According to LDA on r2SCAN+rVV10 geometries, a self-supporting (101)-cut sheet of tetragonal anatase (I41/amd) TiO$_{2}$ made up of 6 layers of cations (2×1 cell, bare, doped with 2 In for Ti and 1 O vacancy per 39 Å² cell, dopants in the second cation layer) (remark: not checked against measurements) has a solution energy (taking up bixbyite In2O3 and giving off rutile TiO2) of 1.437 eV per In and a change on doping in the vacuum-level step (face near the dopants minus far face) of -0.44 eV.